AgBaNaSSnTe3 (No. 1)
functional: TASK
direction-averaged hole mass m_h (harmonic mean): 1.143 m_0